formula & space group & system & functional & remark & result \\
\hline
clean (111) surface of aluminum & - & Cl atom (in Cl2MoO2; bonded to Mo) of reacted MoO2Cl2 (split into ClMo (on Al), 2 × O (on Al) and Cl (on Al)), 0.91 nm⁻² coverage & r²SCAN ΔSCF on r²SCAN+rVV10 geometries & not checked against measurements; other products may be lower & Cl 2p3/2 core-electron binding energy shift (ΔCEBE) relative to Cl bound to Mo in an isolated MoO$_{2}$Cl$_{2}$ molecule once the adsorbate-free substrate's work function is added -4.32 eV; initial-state component of the Cl 2p3/2 binding energy shift with respect to Cl bound to Mo in gaseous MoO$_{2}$Cl$_{2}$, vacuum-referenced by adding the adsorbate-free surface's work function -1.82 eV; final-state contribution to the Cl 2p3/2 core-level shift relative to Cl bonded to Mo in gas-phase MoO$_{2}$Cl$_{2}$, with the work function of the adsorbate-free surface added -2.50 eV \\
amorphous In-Zn-O with In:Zn = 1:1 & - & In atom (bonded to 6 O; 3.12 Å from the defect) at interstitial H (charge -1; as H on metal; nearest metals Zn at 1.7 Å, Zn at 1.8 Å, In at 2.8 Å, Zn at 2.9 Å and Zn at 3.1 Å) & r2SCAN & not checked against measurements; a learned potential made the glass; usually not the lowest form at this charge; without the cell's charged background, about 0.2 eV higher per unit of positive charge; with the core hole its sign may differ & In 1s XPS binding energy shift (initial-state approximation) referenced to the mean of all In sites in the defect-free film -0.26 eV; In 1s binding energy shift in the initial-state approximation, relative to the same atom without the defect 0.00 eV \\
an O vacancy near the interface of amorphous Al2O3 on amorphous In3GaZn2O8 & - & 5.2 Å into the amorphous Al2O3 from interface 1, at a site bonded to 4 Al & HISS & one site in one model; shallow levels aren't counted; a nearby site is lower; a lower state of another sort isn't counted; a lower structure may be missing & Fermi-level-independent charge state in the band gap of amorphous In$_{3}$GaZn$_{2}$O$_{8}$ 2 e \\
complex of one Hf-site Al dopant and one O vacancy at the (011)-oriented head-to-tail 90° domain wall of polar orthorhombic Hf$_{0.5}$Zr$_{0.5}$O$_{2}$ (Pca21) & - & a twin that exchanges b and c, by the operation (a,c,b), cations ordered in planes that alternate along a, charge +1, defect at (0, 0, 0) and (0.25, -0.25, -0.25) of the non-polar parent's cell, 3-fold O site, one defect per 75 Å² of wall & r²SCAN on r²SCAN+rVV10 geometries & not checked against measurements; the periodic cell distorts the wall's potential step; uncorrected for its images' field, which can attract the wall & magnitude of the energy change of the defect from one domain to the other 0.000 eV \\
hydroxylated monoclinic HfO2(-111), with 2.3 terminal OH and 2.3 bridging OH per nm² & - & reaction O-H* + O-Hf(NEtMe)3* → (O)2Hf(NEtMe)2* + HNEtMe (later ligand exchange; following O-H* + Hf(NEtMe)4 → O-Hf(NEtMe)3* + HNEtMe; the grafted Hf is bonded to two O of the surface), 1.31 nm² cell & r²SCAN+rVV10 & - & transition-state interatomic distance of the H–N bond made in the reaction 1.37 Å; TS bond length of the O–H bond that is cleaved 1.18 Å; transition-state interatomic distance of the Hf–N bond broken in the reaction, smaller of two values 2.20 Å; TS bond length of the longer of the two Hf–N bonds that are cleaved 3.64 Å; lower bound on ν‡ (imaginary mode, absolute value) 826 1/cm \\
tetragonal MoSi$_{2}$ & I4/mmm & free-standing [001] nanowire (d = 0.63 nm), Mo$_{6}$Si$_{12}$ per period, 18 atoms in total & RPBE on rescaled r²SCAN geometries & - & N(E$_{F}$) 0.915 states/(eV atom) \\
Mo/o-Hf$_{0.5}$Zr$_{0.5}$O$_{2}$/Mo stack in short circuit ((001)-oriented Pca2_1 film, (110)-oriented metal) & - & 8 cation layers, chemically ordered alloy, body-centered cubic Mo strained into lattice match with the film, sharp-interface monodomain model, P relative to Fm-3m fluorite, top-interface H excess of 1/2 per terminating cation, polarized from bottom to top & r²SCAN+rVV10 & not checked against measurements; includes any change in the interface's reconstruction & energy change from the stoichiometric interface (relative to H2 at 0 K, uncorrected) -0.75 eV per H added \\
silylated SiO$_{2}$ (α-cristobalite, (101) face) with 2.4 –OSi(CH₃)₃ and 2.4 residual OH per nm² & - & Hf atom (bonded to 4 Cl, and to O of the surface) of intact adsorbed HfCl4, 0.61 nm⁻² coverage & r²SCAN on r²SCAN+rVV10 geometries & one of several forms of this termination & ground-state partial charge on Hf from Bader analysis 2.39 e; Bader charge of Hf with the core hole (hole charge included) 2.40 e; Bader electrons gained by the adsorbate upon core-hole creation (overestimates the charge transfer) 0.19 \\
amorphous SiCN:H dielectric whose H atomic fraction is 39% (represented by Si$_{36}$N$_{22}$C$_{28}$H$_{54}$) & - & reaction Si-C + NH3 → Si-NH2 + H-C of one molecule with one Si-C bond, attack on Si bonded to 1 N and 3 C, cleaving one typical 1.9 Å bond to C that carries 1 H and 3 Si, at 104°, 110° and 121° to that bond & PBE0-D3(BJ) on r²SCAN+rVV10 geometries & not checked against measurements; the glass is a bond-switching model & pre-reactive complex energy relative to the separated reactants (free molecule and empty glass) 0.07 eV \\
perovskite superlattice with SrTiO$_{3}$ and BaTiO$_{3}$ layered parallel to the (001) plane & - & 2 and 2 cation planes in turn, stress-free, space group Cm & HSE06 on r²SCAN+rVV10 geometries & not checked against measurements & calculated electronic band gap 3.55 eV \\
gaseous Nb(NMe2)3 & - & name: tris(dimethylamido)niobium & r²SCAN-D4//ωB97X-D3(BJ) & - & singlet energy relative to the triplet (without ZPE) 0.33 eV \\
AlN & - & H interstitial defect complexed with substitutional Ge on the Al site, net charge 0 e & r2SCAN & - & average Bader charge of 3 N atoms 1.9 Å from the defect center -2.15 e; average Bader charge of 2 Al atoms 2.2 Å from the defect center 2.42 e; average Bader charge of 2 Al atoms 2.7 Å from the defect center 2.41 e; average Bader charge of 2 N atoms 2.8 Å from the defect center -2.39 e; N QTAIM charge (single atom, 2.9 Å from the defect centre, lower-valued of 2 site types there) -2.39 e; N QTAIM charge (single atom, 2.9 Å from the defect centre, higher-valued of 2 site types there) -2.18 e \\
the gas-phase dissociative ionization e⁻ + GaF2Cl → GaF2⁺ + Cl + 2 e⁻ & - & - & CCSD(T)//ωB97X-D3(BJ) & not checked against measurements & E$_{th}$ (thermochemical, 0 K) 13.40 eV \\
(2×1)-reconstructed Si(100) surface with one Si–OH and one Si–H per dimer, all Si–OH on the same side of the row & - & O atom (in Cl2MoO2; bonded to Mo) of reacted MoO2Cl2 (inserted into a surface Si-Si bond), 0.85 nm⁻² coverage & r²SCAN on r²SCAN+rVV10 geometries & other products may be lower & ground-state partial charge on O from Bader analysis -0.72 e \\
zinc-blende GaP & F-43m & interstitial Al & HSE06 & a lower state may be missing; a charge may not be stable; a further charge may be stable; this method missed its lab check & lowest stable charge state -1 e \\
amorphous Si3N4 with 4.3 NH2 and 4.3 NH per nm² & - & (tert-butyl)phosphine adsorbed, 1.16 nm² cell & optB88-vdW//r²SCAN+rVV10 & not checked against measurements; one patch of a glass that a learned potential made; the slab has a lower form & E$_{ads}$ of the molecule (negative = bound) -0.63 eV \\
cubic InSb & F$\bar{4}$3m & substitutional Ga on the In site at the (111) intrinsic stacking fault, net charge 0 e & r²SCAN (VASP) & - & Bader charge of Ga at the site nearest the fault plane 0.4 e; minimum Ga–Sb separation for the site nearest the fault plane 2.697 Å; off-center displacement of Ga at the site closest to the fault plane 0.01 Å; Bader charge of Ga far from the fault 0.4 e; shortest Ga–Sb bond length far from the fault 2.698 Å; off-center displacement of Ga far from the fault 0.00 Å \\
gas-phase dissociation GaH2(OEt) → GaH2 + OEt & - & - & B2GP-PLYP-D3(BJ)//ωB97X-D3(BJ) & not checked against measurements; a structure keeps a stray imaginary mode & BDE at 0 K 4.09 eV \\
a-InGaZnO (In:Ga:Zn = 3:2:1) & - & In atom (neighbours O at 2.13, 2.17, 2.25, 2.32 and 2.34 Å; nearest metal Ga at 3.08 Å; 2.16 Å from the defect) with the most spin in its sphere at an O vacancy (charge +1; the missing O was bonded to 1 In, 1 Ga and 1 Zn; nearest metals In at 2.2 Å, Ga at 2.5 Å, Zn at 2.6 Å, Zn at 2.7 Å and In at 3.4 Å) & HSE06 on r²SCAN geometries & a learned potential made the glass; it may ionize in a larger cell; this form is never the stable one in HSE06 & l = 0 component of the spin population in the atom's PAW augmentation sphere 0.138 electrons; on-site p spin magnetisation within the PAW radius 0.037 electrons; atomic d spin population ρ$_{d}$ within the PAW radius 0.003 electrons \\
bixbyite In$_{2}$O$_{3}$ & - & native O interstitial complexed with substitutional Ga on the In site, defect charge 0, C1 point symmetry & HSE06 at r²SCAN's lattice & - & O-O bond distance at the defect site 1.452 Å \\
near-interface oxygen vacancy in a-HfO$_{2}$/a-InGa$_{3}$Zn$_{2}$O$_{8}$ & - & 2.5 Å into the amorphous InGa3Zn2O8 from interface 1, total charge 0, reaction: the O vacancy + H2 → 2 H on its cations & HSE06 + transition-state theory with a kT/h prefactor & one path at one site in one model; not checked against measurements & lg(k$_{f}$/s⁻¹), ZPE-corrected, at 125 °C -4.3; lg(k$_{f}$/s⁻¹), ZPE-corrected, at 400 °C 3.0; log10(k$_{reverse}$ [s⁻¹]) at 125 °C, incl. ZPE -4.2; log10(k$_{reverse}$ [s⁻¹]) at 400 °C, incl. ZPE 3.0 \\
aqueous conversion of [Se(OH)3]⁺ (trigonal pyramidal, singlet) to [Se(OH)3(H2O)]⁺ (seesaw, singlet) & - & any H2O consumed or released counted as liquid water & PBE0-D3(BJ)/SMD//B3LYP-D4 with no outer waters & not checked against measurements & standard ΔG at 25 °C 4.6 kJ mol⁻¹ \\
an isolated pair of neutral O and Ir atoms & - & lowest electronic state found, head-on collision, by centre-of-mass energy & scalar-relativistic LDA & not checked against measurements & distance of closest approach at 300 eV 0.681 Å; distance of closest approach at 1000 eV 0.485 Å; distance of closest approach at 3000 eV 0.3294 Å \\
a-InGaZnO (In:Ga:Zn = 1:1:2) & - & Ga atom (bonded to 4 O; 2.42 Å from the defect) at interstitial H (charge -1; as H on metal; nearest metals Ga at 1.6 Å, Ga at 2.4 Å, In at 2.4 Å, Zn at 2.5 Å and Zn at 3.2 Å) & r2SCAN & not checked against measurements; a learned potential made the glass; usually not the lowest form at this charge; without the cell's charged background, about 0.2 eV higher per unit of positive charge; with the core hole its sign may differ & Ga 1s XPS binding energy shift (initial-state approximation) referenced to the mean of all Ga sites in the defect-free film 0.19 eV; Ga 1s binding energy shift in the initial-state approximation, relative to the same atom without the defect -0.10 eV \\
interstitially N-doped (113) twin boundary of C54-TiSi$_{2}$ & - & 2.79 at./nm² of solute, a < b < c & r²SCAN + Landauer transport & this method missed its lab check on pure metals' clean boundaries; may not be converged & ΔRA relative to the clean boundary 0.3 fΩ m²; resistance–area product (RA) 1.97 fΩ m²; electron reflection coefficient R (mean) 54.2 %; Landauer conductance divided by cross-sectional area 0.2749 ×10¹⁵ S/m² \\
gas-phase reaction GeMe3(nBu) → GeHMe3 + C4H8 & - & C4H8: 1-butene & ωB97M-V//PBE0-D3(BJ) & not checked against measurements & reaction enthalpy at 298 K 107.6 kJ mol⁻¹; ΔG$_{rxn}$ at 298 K and 1 bar 60 kJ mol⁻¹; ΔG$_{rxn}$ at 500 K and 1 bar 24 kJ mol⁻¹; ΔG$_{rxn}$ at 700 K and 1 bar -11 kJ mol⁻¹ \\
gaseous Mg(OEt)2 & - & name: diethoxomagnesium & ωB97M-V without VV10//ωB97X-D3(BJ) & - & dipole moment μ 0.02 D \\
gaseous Zn(NHMe)2⁺ & - & doublet, cation of: bis(methylamido)zinc & ωB97X-D3(BJ) & - & Hirshfeld charge of the zinc atom 0.68 e; least positive Hirshfeld charge on one methylamido ligand -0.04 e; most positive Hirshfeld charge on one methylamido ligand 0.36 e; Hirshfeld N$_{α}$ − N$_{β}$ for the Zn atom 0.00; lowest Hirshfeld spin population on one methylamido ligand 0.17; highest Hirshfeld spin population on one methylamido ligand 0.83 \\
SiCl$_{4}$ adsorbed on diamond(100)-(2×1) with one H on each dimer atom & - & molecularly adsorbed at 0.99 per nm² & r²SCAN+rVV10 & not checked against measurements & adsorption energy (negative if bound) -0.35 eV \\
Br/Cu(110) with 2.8 Br atoms nm⁻² adsorbed on the originally clean surface & - & surface area of 0.72 nm² per cell & r²SCAN+rVV10 & - & number of severed backbonds in the slab cell 0.0 \\
tetragonal (P42/nmc) HfO$_{2}$ co-doped with 6.25 at.% La and 3.12 at.% Mo (cation basis) & - & stress-free, Hf$_{29}$La$_{2}$MoO$_{64}$ SQS supercell, one configuration & r2SCAN & not checked against measurements; the tetragonal cell is distorted, and is tetragonal only on average & orientationally averaged ε$_{∞}$ 4.76 \\
reaction Ni(iPr-amd)2* + H* → Ni(iPr-amd)* + HiPr-amd* on Ni/Si-terminated NiSi(111) & - & HiPr-amd: N,N'-diisopropylacetamidine, iPr-amd: N,N'-diisopropylacetamidinate & rev-vdW-DF2 & this method puts whole depositions too far uphill & ΔE$_{rxn}$ (species adsorbed separately) -2.32 eV \\